When Ti2V3Cu in R-3m is calculated with GGA-PBEsol, the total magnetic moment per atom is 0.0 μB/atom.